According to DFT (r2SCAN), an isolated P solute atom in Sc3PtSi3 (space group Pnma, #62) (remark: it replaces Si; with a chemical potential of -1.2 eV for the replaced atom) has a solution energy referenced to the solute's elemental chemical potential of -1.93 eV.

According to hybrid DFT (HSE06), a (0001)-oriented surface of ScTiO3 (space group R-3, #148) (Sc termination above 3 O, from the bulk band edges) has an IP of 6.26 eV.

At the DFT (r2SCAN) level, a chemically disordered alloy of Mg0.25Zn0.75O (space group P6_3mc, #186) shows an alloy formation energy relative to the end members of -3.0 meV per atom, an alloy interaction parameter of -0.032 eV per shared site, a D_calc of 5.00 g/cm^3 and a relative volume deviation from Vegard's law of 0.0 %.

At the r2SCAN+rVV10 level, v_Se^× in In4Se3S (space group P6_3mc, #186) (Wyckoff 2b, x = 1/3, y = 2/3, z = 0.96, under selenium-rich conditions) shows a defect formation energy of 2.46 eV.